First-principles data

According to HSE06, Be4BP (I4_1/amd, #141) has a theoretical minimum direct band gap of 0.13 eV.